DFT results

| compound | space group | case | theory | remark | result |
|---|---|---|---|---|---|
| GeSi5N8 | I-4 | O_N defect (next to 1 Ge and 2 Si), 1 in 16 | SevenNet-l3i5 (machine-learned potential) | - | energy of substitution -0.90 eV |
| CoNiAl2 | P4/mmm | (110) surface, 6.0 Å film | DFT (r2SCAN) | - | average distance from each atom to its closest neighbor 2.422 Å; extent of the slab's atomic coordinates along the surface normal 4.186 Å; smallest interatomic separation 2.381 Å |
| Hf2TiS6 | - | neutral Hf_Ti defect in a sheet, 36-atom cell | DFT-PBEsol | - | z_max − z_min of the atomic positions 2.936 Å; average outward displacement of the defect's nearest neighbors 0.086 Å; largest displacement magnitude among host-lattice atoms 0.088 Å |
| Mg2SSe | R-3m | neutral Mg_i defect, 28-atom cell, from the pure elements | DFT (r2SCAN) | doubtful: it includes the strain energy of another functional's geometry | formation enthalpy 4.48 eV |